compound	space group	system	functional	remark	result
diffusion of the pair of substitutional Cl and a vacancy on Ru sites along the coincidence interface of RuAl(110) with O-terminated α-quartz SiO2(0001)	-	near-coincidence 10:6 cell, rotated through 0°, SiO2 layer under 1.1% and -1% in-plane strain	RPBE	the same calculation in r2SCAN missed its lab check; an idealized interface; not relaxed in its magnetic state; the interface was relaxed in a higher electronic state	point-defect segregation energy from bulk RuAl (negative if exothermic) -6.98 eV
(010)-oriented freestanding β-Ga2O3 (C2/m) film 10 cation layers thick	-	orientation given for a 12.2 × 3.0 × 5.8 Å bulk cell, top and bottom each with 2 × (O exchanged for 2 Cl) per 69 Å²	r2SCAN+rVV10	not checked against measurements	surface stress f_xx (x along the 5.81 Å cell edge, tensile > 0) -0.89 N/m; transverse surface stress (90° to the 5.81 Å cell axis, tensile > 0) -1.68 N/m; absolute off-diagonal component of the surface stress tensor, with one axis along the 5.81 Å cell edge 0.51 N/m
loss of one N atom from adsorbed NHN to the Pt(111) surface, leaving NH* and N*	-	-	RPBE//rev-vdW-DF2	not checked against measurements	Δ_rE for separately adsorbed species -0.38 eV
reaction TaBr* → Ta* + Br* on Al-terminated Al3Ta(110) precovered with 6.5 Al per nm²	-	lateral cell area: 1.4 nm²	rev-vdW-DF2	the barrier may be too high, as the path starts above the reactants' lowest state; the surface itself rearranges	Ta-Br separation at the saddle point for the dissociating bond 3.90 Å; abs(ν_imag) at the TS, rigid slab 24 cm⁻¹; net Bader charge on the adsorbate in the activated complex -1.68 e; zero-point energy contribution to the forward activation barrier 0.00 eV
the aqueous cleavage of the Si-O bond of Si(OH)3-OSi(OH)3 (a cluster model of SiO2) by HF	-	1 further explicit water, etchant at 1 mol/L, associative path	ωB97M-V/SMD//B3LYP-D4	this method missed its lab check	relative Gibbs energy of intermediate 3 (adduct, 25 °C, separated reactants = 0) 33.0 kJ mol⁻¹; free energy of the product complex with respect to the isolated reactants at 25 °C 7.1 kJ mol⁻¹
surface reaction CH3* → CH2* + H* over η2-CuAl(001) (Al/Cu termination, b < c < a setting)	-	-	RPBE//rev-vdW-DF2	not checked against measurements	Δ_rE for separately adsorbed species 0.61 eV
the reaction Ru(dmpd)2* → Ru(CH3C(CH2)CHC(CH2)CH2)(dmpd)* + H* on Ru(10-15) precovered with 5.9 CO per nm²	-	1.69 nm² cell, dmpd: 2,4-dimethylpentadienyl	r2SCAN+rVV10//rev-vdW-DF2	the same calculation in rev-vdW-DF2 missed its lab check on clean surfaces' barriers; any barrier to entering the layer is left out	transition-state energy referenced to the vapor-phase reactant -3.82 eV
SiMe2(NMe2)2 adsorbed on bare In0.5Ga0.5As(110)	-	adsorbed without dissociation, 0.69/nm²	HSE06-D3//r2SCAN+rVV10	the same calculation in r2SCAN+rVV10 missed its lab check; the alloy is an ordered stand-in	adsorption energy, negative when adsorption is favourable -1.34 eV
Ga vacancy near the pseudomorphic Al0.5Ga0.5N/GaN(0001) interface	-	6.0 Å into the Al0.5Ga0.5N from interface 2, the N face, (000-1), of GaN against Al0.5Ga0.5N, at a site bonded to 4 N, Fermi level at the VBM of GaN, against α-Ga	HISS	one site in one model; the defect moves or rebonds away from this site; not converged with the cell's size; a hybrid's energy for a metal is a doubtful reference; not checked against measurements	E_f (q = +4) 5.58 eV
thermal ALD cycle TiF4 → purge → SiH3N(CH3)2 → purge for Ti5Si3 on the Si/Ti-terminated (0001) surface of Ti5Si3	-	doses: 10 Pa for 2 s then 100 Pa for 10 s, with 5 s purges	a mean-field microkinetic model on RPBE//rev-vdW-DF2 (worse than guessing on published processes)	this model missed its lab check; some by-products' volatility is assumed; no growth of Ti5Si3; that may be false, as this functional puts deposition too far uphill	net growth per cycle (GPC) of Si at 100 °C 0.00 atoms/nm²; net growth per cycle (GPC) of Ti at 100 °C 0.00 atoms/nm²; net growth per cycle (GPC) of Si at 200 °C 0.030 atoms/nm²; net growth per cycle (GPC) of Ti at 200 °C 0.027 atoms/nm²
monoclinic HfO2	P21/c	F on O's site next to La on Hf's site, charge -1, spin 1/2, on the O site with 3 Hf at a mean 2.08 Å, about C1 symmetry, nucleus: F with 2 Hf at 2.12 to 2.20 Å, 1 La at 2.34 Å and 1 O at 2.42 Å, part of the defect, 2.12 Å from the atom with the most spin	r2SCAN on HSE06 geometries	this charge is never the stable one	Voronoi atomic spin population ρ 0.010 electrons
bare Al(111)	-	reaction AlCl3 → AlCl2* + Cl* (dissociative adsorption), 1.10 nm² cell	transition-state theory on r2SCAN+rVV10	this method missed its lab check on barriers	lg(k/s⁻¹), adsorbed state → TS, at 100 °C 7.5; lg(k/s⁻¹), adsorbed state → TS, at 200 °C 8.7; lg(k/s⁻¹), adsorbed state → TS, at 300 °C 9.5; lg(k/s⁻¹), adsorbed state → TS, at 400 °C 10.1